Calculated properties

Compound	Case	Theory	Remark	Result
the reaction CH3CH2CH2C* → CH3CH2CHC* + H* on Mo(110)	-	rev-vdW-DF2	this method missed its lab check	reaction barrier measured from the adsorbed reactant 0.38 eV
reaction Ru(chd)(CO)* → Ru(chd)* + CO* on Ru(10-11)	chd: 1,3-cyclohexadiene	optB88-vdW//rev-vdW-DF2	the same calculation in rev-vdW-DF2 missed its lab check; the barrier may be far too high, as the path may not begin at the reactant's lowest pose	reaction barrier measured from the adsorbed reactant 0.58 eV
the reaction CFC(O)O* → CC(O)O* + F* on Ir(111)	-	optB88-vdW//rev-vdW-DF2	the same calculation in rev-vdW-DF2 missed its lab check	reaction barrier measured from the adsorbed reactant 0.55 eV
decomposition of surface-bound BH3 to surface-bound BH2 and hydrogen adatom on Rh(111)	-	RPBE//rev-vdW-DF2	-	reaction barrier measured from the adsorbed reactant 0.03 eV; transition-state energy referenced to the vapour-phase reactant -2.00 eV